Computed values

DFT (r2SCAN) gives HfTi3N4 in Pm-3m a magnetic moment of 0.00 Bohr magnetons per atom. strained cells' stresses (r2SCAN+rVV10) gives AgBiTeSe in R3m (temperature: 300, bands: hse06, carriers: holes, doping: 19) a longitudinal elastic modulus (AMSET input) of 90 GPa. DFT (r2SCAN) gives Mg4P6N12Te in I-43m a ΔEf of -0.96 eV/atom. DFT (r2SCAN) gives the (01-11) surface of Fe7Co2 in P-3m1 a specific surface energy of 2.78 J m⁻².